First-principles data

hybrid DFT (HSE06) run on bismuth dioxide in P-1, Ir replacing Bi (6-fold site), 1 in every 12 substituted finished: calculated gap between the highest occupied and lowest unoccupied levels = 0.920 eV, total spin magnetic moment of the cell = 2 Bohr magnetons, highest spin moment of any atom = 1.200 Bohr magnetons